HfTi5In7 (Imm2) was studied in r²SCAN, where its N(EF) with SOC equals 0.59 per eV per atom. Pd9SnSb2 (P4/mmm) was studied in r²SCAN, where its reflectivity (450 nm) equals 62 %, its reflectivity (550 nm) equals 66 %, its reflectivity (633 nm) equals 67 % and its reflectivity (650 nm) equals 66 %. PaOTeI (R3m) was studied in r²SCAN+rVV10, where its me* equals 2.90 m_0. Within r²SCAN+rVV10 shifted to the HSE06 gap, Cs2HfIBr5 (I4mm) is found to have a photon energy hν at the 1 per micron onset of direct absorption of 3.75 eV, a theoretical blueshift of the absorption onset from the bandgap of 0.02 eV, a photon energy hν at the 10 per micron onset of direct absorption of 4.11 eV, a direct contribution to the absorption coefficient at 589 nm of 0.00 per μm and a maximum theoretical PV efficiency for a 0.5-micrometer-thick absorber (direct absorption only) of 0.4 %. Li2NpPuN4 (I-4m2) was studied in r²SCAN, where its spontaneous magnetization equals 0.56 T. Within r²SCAN, LiPuHfS4 (Imma) is found to have a NN Li–S separation of 2.46 Å, a NN Hf–S separation of 2.54 Å and a NN Pu–S separation of 2.76 Å. CaPdIn (Pnma) was studied in r²SCAN, where its Ca-site Vzz equals 1.43 ×10²¹ V/m², its EFG asymmetry parameter η at the Ca site equals 0.04, its abs(CQ) for Ca equals 1.42 MHz, its maximum calcium nuclear quadrupole resonance (NQR) frequency equals 0.303 MHz, its In-site Vzz equals -8.37 ×10²¹ V/m² and its EFG asymmetry parameter η at the In site equals 0.11. C14H14F3NO2 (P-1) was studied in r²SCAN+rVV10 shifted to the HSE06 gap, where its refractive index for 589 nm light polarised at an angle of 38° to the b-axis equals 1.59, its n (λ = 589 nm, E at 26° to c) equals 1.71 and its n (λ = 589 nm, E at 16° to a) equals 1.76. Mg6AuGa5 (Cmmm) was studied in r²SCAN, where its C44 equals 32.6 GPa, its C55 equals 32.4 GPa and its C66 equals 5.0 GPa. Within r²SCAN, BeGeN2 (Pna2_1) is found to have a G of 157 GPa, a Young's modulus E of 377 GPa, a Poisson's coefficient ν of 0.20, a theoretical density of 4.96 g/cm3, a bulk modulus of 208 GPa and an AU of 0.11. Within r²SCAN, Ta6WRh (I4/mmm) is found to have a Ta 5d partial density of states at the Fermi level per eV per Ta atom of 0.49, a W 5d partial density of states at the Fermi level per eV per W atom of 0.42 and a Rh 4d partial density of states at the Fermi level per eV per Rh atom of 0.48. PrNiIn4 (Cmcm) was studied in r²SCAN, where its G equals 35.5 GPa, its Young's modulus E equals 91.8 GPa, its Poisson's coefficient ν equals 0.29, its theoretical density equals 8.07 g/cm3, its bulk modulus equals 73.7 GPa and its AU equals 0.35.